Calculated properties

Compound	Method	Remark	Result
GaAs(110)/RbLaO2(10-14) stack	r2SCAN+rVV10	-	separation work 0.58 J/m²; shortest nearest-neighbor distance across the interface 1.84 Å; potential step due to the interface dipole 2.04 eV
PtIn2(111)/BaF2(111) stack	r2SCAN+rVV10	this method failed a lab check: work of separation	separation work 0.63 J/m²